{"compound": "ZnNi2PdSc4", "space_group": "#166", "system": "manganese-on-scandium substitution (Mn_Sc) (next to 4 Ni, 1 Pd and 3 Zn), on 1 of 16 sublattice sites", "method": "BEEF-vdW", "electronic density of states near the Fermi level (within about 0.4 eV) [states/eV per atom]": 0.778, "spin polarization ratio near the Fermi energy [%]": -2.40, "net spin magnetisation per cell [μ_B]": 3.884, "maximum atom-resolved spin moment [μ_B]": 3.762}
{"compound": "Al3Pd4Y", "space_group": "#166", "system": "gallium-on-aluminum substitution (Ga_Al) (7-fold site), on 1 of 12 sublattice sites", "method": "PET-MAD-S 1.6 (machine-learned potential)", "ΔE_sub [eV]": 0.33}
{"compound": "ZrCs2O3", "space_group": "#63", "system": "neutral oxygen interstitial (O_i), 36 atoms per supercell", "method": "r2SCAN", "maximum host-atom displacement [Å]": 0.746}
{"compound": "In2Ir2La", "space_group": "#139", "method": "BEEF-vdW", "remark": "doubtful: it includes the strain energy of another functional's geometry", "formation enthalpy [eV/atom]": -0.42}
{"compound": "Cd3Mg2SeTe4", "space_group": "#160", "method": "PBEsol", "electron effective mass m* [mₑ]": 0.09}
{"compound": "Chevrel-phase Mo6NaSe8", "method": "LDA", "electronic density of states near the Fermi level (within about 0.4 eV) [states/eV per atom]": 0.507}
{"compound": "GaAgMg2Se4", "space_group": "#121", "system": "(100) face, 14.9 Å slab", "method": "HSE06", "E_vac − E_VBM [eV]": 6.49}
{"compound": "Ni4MgP2", "space_group": "#136", "system": "cadmium-on-magnesium substitution (Cd_Mg), on 1 of 4 sublattice sites", "method": "SevenNet-0 (machine-learned potential)", "ΔE_sub [eV]": 1.24}
{"compound": "Al2Ga5As6Sb", "space_group": "#8", "system": "neutral antisite antimony on the arsenic sublattice (Sb_As) (site 6 of 6), 42 atoms per supercell", "method": "HSE12", "calculated maximum gap around the Fermi energy [eV]": 0.992, "calculated highest occupied to lowest unoccupied eigenvalue gap [eV]": 0.992}
{"compound": "IrZnLa2O6", "space_group": "#14", "system": "(010) face, 8.6 Å slab", "method": "PBEsol", "surface energy γ [J/m2]": 1.34}
{"compound": "GaAgSe2O8", "space_group": "#12", "system": "neutral gallium vacancy (V_Ga), 48-atom supercell, elemental reference states", "method": "r2SCAN+D3(BJ)-ATM", "ΔEf [eV]": 8.07}
{"compound": "AlTaSi", "space_group": "#153", "system": "(0001) face, 11.2 Å slab", "method": "MS-B86bl", "electronic density of states near the Fermi level (within about 0.2 eV) [states/eV per atom]": 0.487}